Compound & Space group & Functional & Nearest-neighbour Mn–Sn distance [Å] & Minimum Sn–Sn interatomic distance [Å] & Nearest-neighbour Dy–Sn distance [Å] \\
\hline
DyMn6Sn6 & P6/mmm & DFT-r2SCAN & 2.77 & 2.93 & 3.07 \\